Zr₄Ir₃ in No. 166 was studied in r2SCAN meta-GGA, where its imaginary dielectric function ε_2 (interband only) at 3 eV equals 12 and its imaginary dielectric function ε_2 (interband only) at 5 eV equals 15.
Sc₃Ru in No. 71 was studied in r2SCAN meta-GGA, where its imaginary dielectric function ε_2 (interband only) at 3 eV equals 14 and its imaginary dielectric function ε_2 (interband only) at 5 eV equals 7.7.
Within r2SCAN+rVV10, LaZr₄Se₈ in No. 166 is found to have an imaginary dielectric function ε_2 (interband only) at 0.5 eV of 15, an imaginary dielectric function ε_2 (interband only) at 0.75 eV of 2.8, an imaginary dielectric function ε_2 (interband only) at 1 eV of 0.80, an imaginary dielectric function ε_2 (interband only) at 1.25 eV of 0.40, an imaginary dielectric function ε_2 (interband only) at 1.5 eV of 0.40 and an imaginary dielectric function ε_2 (interband only) at 2 eV of 5.3.
La3PtIn3Ge2 in P-62m was studied in r2SCAN meta-GGA, where its imaginary dielectric function ε_2 (interband only) at 3 eV equals 18 and its imaginary dielectric function ε_2 (interband only) at 5 eV equals 7.6.
Within r2SCAN meta-GGA, Sr₂AgZn₄Ga₃ in No. 115 is found to have an imaginary dielectric function ε_2 (interband only) at 0.5 eV of 86, an imaginary dielectric function ε_2 (interband only) at 0.75 eV of 43, an imaginary dielectric function ε_2 (interband only) at 1 eV of 30, an imaginary dielectric function ε_2 (interband only) at 1.25 eV of 22, an imaginary dielectric function ε_2 (interband only) at 1.5 eV of 20 and an imaginary dielectric function ε_2 (interband only) at 2 eV of 19.
Within r2SCAN meta-GGA, RbAu₄Ga₄ in No. 87 is found to have an imaginary dielectric function ε_2 (interband only) at 3 eV of 12 and an imaginary dielectric function ε_2 (interband only) at 5 eV of 4.1.
Within r2SCAN meta-GGA, PtAg₂Au₄ in No. 12 is found to have an imaginary dielectric function ε_2 (interband only) at 0.5 eV of 66, an imaginary dielectric function ε_2 (interband only) at 0.75 eV of 46, an imaginary dielectric function ε_2 (interband only) at 1 eV of 27, an imaginary dielectric function ε_2 (interband only) at 1.25 eV of 20, an imaginary dielectric function ε_2 (interband only) at 1.5 eV of 18 and an imaginary dielectric function ε_2 (interband only) at 2 eV of 13.
Ca₂Rh₃IrAs₄ in No. 115 was studied in r2SCAN meta-GGA, where its imaginary dielectric function ε_2 (interband only) at 3 eV equals 7.3 and its imaginary dielectric function ε_2 (interband only) at 5 eV equals 7.8.
TiTa₂B₆ in No. 191 was studied in r2SCAN meta-GGA, where its imaginary dielectric function ε_2 (interband only) at 3 eV equals 9.2 and its imaginary dielectric function ε_2 (interband only) at 5 eV equals 9.4.
Within r2SCAN meta-GGA, Ca₃Pd₂Ag₃ in No. 189 is found to have an imaginary dielectric function ε_2 (interband only) at 3 eV of 5.7 and an imaginary dielectric function ε_2 (interband only) at 5 eV of 3.7.
Within r2SCAN meta-GGA, RhPtGe₂ in No. 26 is found to have an imaginary dielectric function ε_2 (interband only) at 0.5 eV of 6.7, an imaginary dielectric function ε_2 (interband only) at 0.75 eV of 11, an imaginary dielectric function ε_2 (interband only) at 1 eV of 14, an imaginary dielectric function ε_2 (interband only) at 1.25 eV of 17, an imaginary dielectric function ε_2 (interband only) at 1.5 eV of 19 and an imaginary dielectric function ε_2 (interband only) at 2 eV of 19.
Within r2SCAN meta-GGA, DyOs2 in P63/mmc is found to have an imaginary dielectric function ε_2 (interband only) at 0.5 eV of 75, an imaginary dielectric function ε_2 (interband only) at 0.75 eV of 61, an imaginary dielectric function ε_2 (interband only) at 1 eV of 48, an imaginary dielectric function ε_2 (interband only) at 1.25 eV of 35, an imaginary dielectric function ε_2 (interband only) at 1.5 eV of 37 and an imaginary dielectric function ε_2 (interband only) at 2 eV of 36.
Within r2SCAN meta-GGA, Ti₂Pd₈Au in No. 12 is found to have an imaginary dielectric function ε_2 (interband only) at 3 eV of 17 and an imaginary dielectric function ε_2 (interband only) at 5 eV of 6.4.
Mg₂Ga₇ in No. 162 was studied in r2SCAN meta-GGA, where its imaginary dielectric function ε_2 (interband only) at 0.5 eV equals 90, its imaginary dielectric function ε_2 (interband only) at 0.75 eV equals 85, its imaginary dielectric function ε_2 (interband only) at 1 eV equals 62, its imaginary dielectric function ε_2 (interband only) at 1.25 eV equals 51, its imaginary dielectric function ε_2 (interband only) at 1.5 eV equals 50 and its imaginary dielectric function ε_2 (interband only) at 2 eV equals 29.
Sr₂CuAg₂ in No. 12 was studied in r2SCAN meta-GGA, where its imaginary dielectric function ε_2 (interband only) at 0.5 eV equals 67, its imaginary dielectric function ε_2 (interband only) at 0.75 eV equals 40, its imaginary dielectric function ε_2 (interband only) at 1 eV equals 26, its imaginary dielectric function ε_2 (interband only) at 1.25 eV equals 20, its imaginary dielectric function ε_2 (interband only) at 1.5 eV equals 15 and its imaginary dielectric function ε_2 (interband only) at 2 eV equals 9.6.
MnFe₃Si₈ in No. 123 was studied in r2SCAN meta-GGA, where its imaginary dielectric function ε_2 (interband only) at 0.5 eV equals 28, its imaginary dielectric function ε_2 (interband only) at 0.75 eV equals 20, its imaginary dielectric function ε_2 (interband only) at 1 eV equals 12, its imaginary dielectric function ε_2 (interband only) at 1.25 eV equals 8.8, its imaginary dielectric function ε_2 (interband only) at 1.5 eV equals 7.9 and its imaginary dielectric function ε_2 (interband only) at 2 eV equals 15.